First-principles data

formula; system; theory; remark; result
scandium-doped wurtzite AlN (41.7% of cation sites); (0001) film, -1% biaxial strain, one Al₂₈Sc₂₀N₄₈ SQS, single-domain; DFT (PBEsol); "not checked against measurements; functionals disagree widely"; piezoelectric modulus d33,f of a laterally clamped film along the surface normal 15.48 pm/V
zinc-doped wurtzite BeO (41.7% of cation sites); fully relaxed, single Be₂₈Zn₂₀O₄₈ SQS, single domain; DFT (r2SCAN); not checked against measurements; d33,f with in-plane substrate clamping, along c 2.41 pm/V
polar orthorhombic (Pca21) HfO2 with Ga on 12.5% of the cation sites and Nb on 12.5% of the cation sites; stress-free, one quasi-random Hf24Ga4Nb4O64 cell, single domain, axis 1 the long one and 3 along the polarization as counted from fluorite; DFT (PBEsol); "not checked against measurements; functionals disagree widely"; d33,f with in-plane substrate clamping, along c -4.78 pm/V
polar Pca2₁ phase of ZrO₂ with 12.5 cat.% Gd and 12.5 cat.% Ta; at zero stress, single quasirandom Zr₂₄Gd₄Ta₄O₆₄ supercell without domain walls, tensor axes: 1 long axis, 3 along P (P = 0 in fluorite); DFT-LDA; not checked against measurements; d33,f with in-plane substrate clamping, along c -6.09 pm/V
Mg-doped polar orthorhombic Hf₀.₅Zr₀.₅O₂ (Pca2₁) with Mg on 3.12% of cation sites and charge-compensating vacancies on 1.56% of O sites; ε_biax = +2%, (001) film, one Zr₁₆Hf₁₅MgO₆₃ SQS, monodomain, axes: 1 long, 3 along P (P = 0 in fluorite); DFT (r2SCAN); not checked against measurements; piezoelectric modulus d33,f of a laterally clamped film along the surface normal -5.52 pm/V
polar orthorhombic (Pca21) Hf0.5Zr0.5O2 with Dy on 18.8% of the cation sites and compensating vacancies on 4.69% of the O sites; stress-free, one quasi-random Hf13Zr13Dy6O61 cell, single domain, axis 1 the long one and 3 along the polarization as counted from fluorite; r2SCAN+rVV10; "not checked against measurements; the polar phase is strongly distorted; a more distorted form of the stress-free polar phase is lower; functionals disagree widely"; d33,f with in-plane substrate clamping, along c -0.36 pm/V
polar orthorhombic (Pca21) ZrO2 with Gd on 6.25% of the cation sites and compensating vacancies on 1.56% of the O sites; (001) film at -2% biaxial strain, one quasi-random Zr30Gd2O63 cell, single domain, axis 1 the long one and 3 along the polarization as counted from fluorite; DFT (r2SCAN); "not checked against measurements; functionals disagree widely"; piezoelectric modulus d33,f of a laterally clamped film along the surface normal -0.22 pm/V
Ca-doped polar orthorhombic Hf₀.₅Zr₀.₅O₂ (Pca2₁) with Ca on 3.12% of cation sites and charge-compensating vacancies on 1.56% of O sites; ε_biax = -3%, (001) film, one Zr₁₆Hf₁₅CaO₆₃ SQS, monodomain, axes: 1 long, 3 along P (P = 0 in fluorite); DFT-LDA; "not checked against measurements; functionals disagree widely"; piezoelectric modulus d33,f of a laterally clamped film along the surface normal -1.52 pm/V
polar orthorhombic (Pca21) HfO2 with Ti on 6.25% of the cation sites; (001) film at 0% biaxial strain, one quasi-random Hf30Ti2O64 cell, single domain, axis 1 the long one and 3 along the polarization as counted from fluorite; DFT (PBEsol); not checked against measurements; piezoelectric modulus d33,f of a laterally clamped film along the surface normal -3.93 pm/V
yttrium-doped wurtzite AlN (16.7% of cation sites); (0001) film, +2% biaxial strain, one Al₄₀Y₈N₄₈ SQS, single-domain; DFT (r2SCAN); the same calculation in r2SCAN+rVV10 missed its lab check; piezoelectric modulus d33,f of a laterally clamped film along the surface normal 8.13 pm/V
wurtzite AlN doped with O (6.25% of anion sites), charge-compensated by cation vacancies (2.08% of cation sites); (0001) film at +1% biaxial strain, Al47N45O3 cell, single domain; DFT (r2SCAN); the same calculation in r2SCAN+rVV10 missed its lab check; piezoelectric modulus d33,f of a laterally clamped film along the surface normal 4.81 pm/V
lanthanum-doped wurtzite AlN (33.3% of cation sites); (0001) film, 0% biaxial strain, one Al₃₂La₁₆N₄₈ SQS, single-domain; r2SCAN+rVV10; this method missed its lab check; piezoelectric modulus d33,f of a laterally clamped film along the surface normal 4.81 pm/V
scandium-doped wurtzite AlN (25% of cation sites); (0001) film, +2% biaxial strain, one Al₃₆Sc₁₂N₄₈ SQS, single-domain; r2SCAN+rVV10; not checked against measurements; piezoelectric modulus d33,f of a laterally clamped film along the surface normal 14.42 pm/V
polar orthorhombic (Pca21) Hf0.5Zr0.5O2 with Al on 6.25% of the cation sites, Y on 6.25% of the cation sites and compensating vacancies on 3.12% of the O sites; stress-free, one quasi-random Hf14Zr14Al2Y2O62 cell, single domain, axis 1 the long one and 3 along the polarization as counted from fluorite; DFT (PBEsol); not checked against measurements; d33,f with in-plane substrate clamping, along c -5.82 pm/V
wurtzite ZnO with La on 12.5% of the cation sites and compensating vacancies on 6.25% of the cation sites; stress-free, one quasi-random Zn39La6O48 cell, single domain; DFT (r2SCAN); the same calculation in r2SCAN+rVV10 missed its lab check; d33,f with in-plane substrate clamping, along c 7.81 pm/V
wurtzite AlN with 16.7% Mg and 8.33% Ta on the cation sublattice; (0001) film, -2% biaxial strain, one Al₃₆Mg₈Ta₄N₄₈ SQS, single-domain; r2SCAN+rVV10; this method missed its lab check; piezoelectric modulus d33,f of a laterally clamped film along the surface normal 3.96 pm/V
gallium-doped wurtzite Al₀.₆₇Sc₀.₃₃N (16.7% of cation sites); (0001) film, -1% biaxial strain, one Al₂₄Sc₁₆Ga₈N₄₈ SQS, single-domain; r2SCAN+rVV10; this method missed its lab check; piezoelectric modulus d33,f of a laterally clamped film along the surface normal 8.14 pm/V
Gd-doped polar orthorhombic HfO₂ (Pca2₁) with Gd on 12.5% of cation sites and charge-compensating vacancies on 3.12% of O sites; ε_biax = 0%, (001) film, one Hf₂₈Gd₄O₆₂ SQS, monodomain, axes: 1 long, 3 along P (P = 0 in fluorite); DFT-LDA; not checked against measurements; piezoelectric modulus d33,f of a laterally clamped film along the surface normal -2.30 pm/V
wurtzite GaN with In on 33.3% of the cation sites; (0001) film at -2% biaxial strain, one quasi-random Ga32In16N48 cell, single domain; DFT (r2SCAN); the same calculation in r2SCAN+rVV10 missed its lab check; piezoelectric modulus d33,f of a laterally clamped film along the surface normal 1.82 pm/V
Lu-doped polar orthorhombic HfO₂ (Pca2₁) with Lu on 6.25% of cation sites and charge-compensating vacancies on 1.56% of O sites; ε_biax = 0%, (001) film, one Hf₃₀Lu₂O₆₃ SQS, monodomain, axes: 1 long, 3 along P (P = 0 in fluorite); DFT (r2SCAN); not checked against measurements; piezoelectric modulus d33,f of a laterally clamped film along the surface normal -2.88 pm/V
boron-doped wurtzite Al₀.₇₅Sc₀.₂₅N (8.33% of cation sites); (0001) film, -3% biaxial strain, one Al₃₂Sc₁₂B₄N₄₈ SQS, single-domain; r2SCAN+rVV10; this method missed its lab check; piezoelectric modulus d33,f of a laterally clamped film along the surface normal 4.66 pm/V
scandium-doped wurtzite GaN (41.7% of cation sites); (0001) film, -2% biaxial strain, one Ga₂₈Sc₂₀N₄₈ SQS, single-domain; r2SCAN+rVV10; this method missed its lab check; piezoelectric modulus d33,f of a laterally clamped film along the surface normal 4.82 pm/V
polar orthorhombic (Pca21) HfO2 with Sr on 3.12% of the cation sites and compensating vacancies on 1.56% of the O sites; (001) film at 0% biaxial strain, one quasi-random Hf31SrO63 cell, single domain, axis 1 the long one and 3 along the polarization as counted from fluorite; DFT (r2SCAN); not checked against measurements; piezoelectric modulus d33,f of a laterally clamped film along the surface normal -3.25 pm/V
wurtzite Al₀.₇₅Sc₀.₂₅N doped with Hf (6.25% of cation sites), charge-compensated by cation vacancies (2.08% of cation sites); (0001) film, -1% biaxial strain, one Al₃₂Sc₁₂Hf₃N₄₈ SQS, single-domain; DFT (r2SCAN); the same calculation in r2SCAN+rVV10 missed its lab check; piezoelectric modulus d33,f of a laterally clamped film along the surface normal 10.59 pm/V
Gd-doped polar orthorhombic Hf₀.₅Zr₀.₅O₂ (Pca2₁) with Gd on 6.25% of cation sites and charge-compensating vacancies on 1.56% of O sites; ε_biax = -1%, (111) film, one Hf₁₅Zr₁₅Gd₂O₆₃ SQS, monodomain, axes: 1 long, 3 along P (P = 0 in fluorite); DFT (PBEsol); not checked against measurements; piezoelectric modulus d33,f of a laterally clamped film along the surface normal -2.82 pm/V
polar orthorhombic (Pca21) ZrO2 with Y on 6.25% of the cation sites and compensating vacancies on 1.56% of the O sites; (001) film at +1% biaxial strain, one quasi-random Zr30Y2O63 cell, single domain, axis 1 the long one and 3 along the polarization as counted from fluorite; DFT (PBEsol); not checked against measurements; piezoelectric modulus d33,f of a laterally clamped film along the surface normal -4.90 pm/V
Sc-doped polar orthorhombic Hf₀.₅Zr₀.₅O₂ (Pca2₁) with Sc on 12.5% of cation sites and charge-compensating vacancies on 3.12% of O sites; ε_biax = -2%, (001) film, one Hf₁₄Zr₁₄Sc₄O₆₂ SQS, monodomain, axes: 1 long, 3 along P (P = 0 in fluorite); DFT (r2SCAN); "not checked against measurements; the polar phase is strongly distorted; functionals disagree widely"; piezoelectric modulus d33,f of a laterally clamped film along the surface normal 2.93 pm/V
Ba-doped polar orthorhombic HfO₂ (Pca2₁) with Ba on 3.12% of cation sites and charge-compensating vacancies on 1.56% of O sites; ε_biax = -1%, (111) film, one Hf₃₁BaO₆₃ SQS, monodomain, axes: 1 long, 3 along P (P = 0 in fluorite); r2SCAN+rVV10; not checked against measurements; piezoelectric modulus d33,f of a laterally clamped film along the surface normal -2.68 pm/V
yttrium-doped wurtzite GaN (16.7% of cation sites); (0001) film, -1% biaxial strain, one Ga₄₀Y₈N₄₈ SQS, single-domain; r2SCAN+rVV10; this method missed its lab check; piezoelectric modulus d33,f of a laterally clamped film along the surface normal 3.76 pm/V
lanthanum-doped wurtzite GaN (33.3% of cation sites); (0001) film, -2% biaxial strain, one Ga₃₂La₁₆N₄₈ SQS, single-domain; DFT (PBEsol); "the same calculation in r2SCAN+rVV10 missed its lab check; functionals disagree widely"; piezoelectric modulus d33,f of a laterally clamped film along the surface normal 1.27 pm/V
HfO₂, polar orthorhombic phase (Pca21); (011) layer strained biaxially by -3%, no domain walls, long axis as 1 and polarization direction as 3, fluorite taken as the nonpolar reference; DFT (PBEsol); not checked against measurements; piezoelectric modulus d33,f of a laterally clamped film along the surface normal -0.09 pm/V
ZrO₂, polar orthorhombic phase (Pca21); (101) layer strained biaxially by -3%, no domain walls, long axis as 1 and polarization direction as 3, fluorite taken as the nonpolar reference; DFT (PBEsol); not checked against measurements; piezoelectric modulus d33,f of a laterally clamped film along the surface normal -7.69 pm/V